First-principles data

With RPBE//rev-vdW-DF2, we obtain for a single N atom bound to the Rh(111) slab already carrying 1.9 C2H5C5H4 fragments per nm² (1.57 nm² cell) (remark: the same calculation in rev-vdW-DF2 missed its lab check on clean surfaces) an E_form using NH3 gas and H2 gas as references of 0.87 eV.